First-principles data

Bi2 Fe1 O6 (Pnnm), at 10 GPa by DFT-r2SCAN → computed band gap 0.00 eV
Cs₂UO₄ (caesium uranate) (I4/mmm), +1.5% biaxial strain parallel to (001) by DFT-r2SCAN → lowest ω_opt(Γ) (< 0 if imaginary) 65.82 cm⁻¹, mean clamped-ion dielectric constant 3.777, isotropically averaged refractive index n(λ → ∞) 1.943, optical birefringence (extraordinary minus ordinary) -0.221
Rh5 Ta3 (Cmmm), -2.4% biaxial strain parallel to (010) by DFT-r2SCAN → V/N 14.9 Å3/atom
Al5 As3 P1 Sb1 (Imm2) by DFT-r2SCAN → calculated density 3.607 g cm⁻³, average distance from each atom to its closest neighbor 2.466 Å, unit cell dimension a 4.056 Å, unit cell dimension b 4.057 Å, lattice parameter c 28.67 Å, average nearest-neighbor distance at the 4-coordinate Al site 2.485 Å
Ge1 Rh5 (C2/m) by DFT-r2SCAN → min. Ge–1NN distance 2.674 Å, d_max from Ge to its first coordination shell 2.710 Å
SiF₄ (silicon(IV) fluoride) (C2/c) by LC-ωPBE → computed band gap 16.12 eV
Ba1 Cr1 Li2 O4 (I-42m), fixed Li₂SrCrO₄ cell by LC-ωPBE → shear modulus (VRH average) 32.99 GPa, modulus of elasticity (Hill average) 91.37 GPa, elastic constant C11 199.8 GPa, elastic constant C12 103.4 GPa, elastic constant C13 93.20 GPa, elastic constant C33 212.0 GPa
Mo2 Pd2 Se10 V1 (P-3m1) by PBEsol+DMFT → highest long-lived on-site d-electron moment in the paramagnetic (PM) phase 1.169 Bohr magnetons, largest instantaneous d-shell magnetic moment 2.114 Bohr magnetons, ratio of the quasiparticle effective mass to the band mass 1.662
Ge2 H2 S3 (R-3), (0001) plane strained biaxially by +1.5%, remaining dimensions unchanged by evGW@r²SCAN → computed direct band gap 5.473 eV
Al3 Co1 Ni2 (P4/mmm) by OFR2 → V/N 11.5 Å3/atom
As2 Ni3 O8 (P-1) by DFT-PBEsol → lowest ω_opt(Γ) (< 0 if imaginary) 106.1 cm⁻¹
Ba1 Bi2 Ca4 P2 Sr1 (I4mm) by DFT-r2SCAN → computed band gap 1.57 eV